Simulation summary

PBE predicts that CrMn2GaN in Pmm2 has an average DOS within approximately ±0.4 eV of the Fermi level of 0.868 states/eV per atom, a spin polarization P close to the Fermi level of 0.26 % and a highest spin moment of any atom of 1.439 μ_B. AM05 predicts that NbC (niobium monocarbide) in P63/mmc has an average DOS within approximately ±0.4 eV of the Fermi level of 0.493 states/eV per atom. LDA gives Ti_i (q = 0) in 1T-titanium diselenide in P-3m1 (cell size N_atoms = 27) an average DOS within approximately ±0.4 eV of the Fermi level of 0.460 states/eV per atom. PBE gives Ni_Pd in Pt5PdSi3 in C2 (1 out of 4) an average DOS within approximately ±0.4 eV of the Fermi level of 0.301 states/eV per atom. r2SCAN gives MAX-phase Mo2GaC an average DOS within approximately ±0.4 eV of the Fermi level of 0.546 states/eV per atom. r2SCAN predicts that Ga_Ge in LaPd2Ge2 in I4/mmm (dopant: Ga, 10%) has an average DOS within approximately ±0.4 eV of the Fermi level of 0.562 states/eV per atom. r2SCAN gives V_Nb (q = 0) in TaNbC2 in R-3m (cell size N_atoms = 28) an average DOS within approximately ±0.4 eV of the Fermi level of 0.264 states/eV per atom. PBEsol predicts that Th2AsP in P4/mmm has an average DOS within approximately ±0.4 eV of the Fermi level of 0.692 states/eV per atom, an isotropic shear modulus μ (Hill approximation) of 48.86 GPa, a Hill-averaged Young's modulus of 127.8 GPa, a ΔH_mix relative to ThP (Pm-3m) and ThAs (Pm-3m) of 12.17 meV/atom, a VRH Poisson's ratio of 0.307 and a speed of sound (longitudinal, polycrystalline) of 4.088 km s⁻¹.